Simulation summary

1. vanadium dioxyfluoride (VO2F) (P3121), (01-14) surface plane: r2SCAN+U (remark: perhaps lowered by a distortion) γ_surf 0.3 J m-2
2. Ta3Ir4Al2Sb3 (Fmm2), (102) surface: r2SCAN+rVV10 (remark: may be polar) γ_surf 2.3 J m-2
3. Be2HgTe3 (Cc), (010) surface plane: r2SCAN+rVV10 γ_surf 0.4 J m-2
4. AgAlO5Y2 (P-6m2), (0001) surface plane: r2SCAN γ_surf 1.1 J m-2
5. Be12GeSi8B3C9N3 (P31m), (0001) surface: r2SCAN (remark: may be polar) γ_surf 1.4 J m-2
6. ClIn7MoP15Sn4Zn4 (P1), (101) surface plane: r2SCAN (remark: may be polar) γ_surf 0.7 J m-2
7. HfSbSc (I4/mmm), (001) surface plane: r2SCAN γ_surf 0.9 J m-2
8. tetraarsenic tetrasulfide (As4S4) (C2/c), (201) surface plane: r2SCAN+rVV10 γ_surf 0.2 J m-2
9. Br4Li2Sr (C2/m), (201) surface plane: r2SCAN γ_surf 0.2 J m-2
10. Cs3N8Si2W2 (Pmm2), (011) surface plane: r2SCAN γ_surf 0.9 J m-2
11. SrZn5 (P6/mmm), (11-20) surface plane: r2SCAN γ_surf 0.9 J m-2
12. In6Ni3Te (Fmm2), (111) surface plane, spin polarisation off: r2SCAN γ_surf 0.6 J m-2
13. Cd2Re2O7 (Fd-3m), (111) surface: r2SCAN+rVV10 γ_surf 1.3 J m-2
14. As4BrC12F31N12 (P1), (010) surface plane: r2SCAN+rVV10 γ_surf 0.1 J m-2
15. Hg2In4Sn2SeS11 (C2/m), (001) surface: r2SCAN+rVV10 γ_surf 0.4 J m-2
16. Ca3SnTe4 (Pm-3m), (310) surface: r2SCAN γ_surf 0.4 J m-2
17. Pd5Tl3 (Pbcm), (100) surface plane: r2SCAN γ_surf 0.9 J m-2
18. Sr2PtO3 (Pmm2), (110) surface: r2SCAN+rVV10 γ_surf 1.6 J m-2
19. Al2CoNi (Fm-3m), (210) surface plane: r2SCAN γ_surf 2.4 J m-2
20. AgAl2F7 (Imma), (010) surface plane: r2SCAN γ_surf 0.7 J m-2
21. GdO48TiV15Zn7 (P1), (001) surface plane: r2SCAN γ_surf 0.8 J m-2
22. F24P8PtRu (Amm2), (131) surface plane: r2SCAN+rVV10 (remark: perhaps lowered by a distortion) γ_surf 0.1 J m-2
23. InIrP6 (Pn-3), (221) surface plane: r2SCAN γ_surf 0.9 J m-2
24. ordered NiGe0.75Si0.25 (P21/m), (102) surface plane, spin polarisation off: r2SCAN+rVV10 γ_surf 1.9 J m-2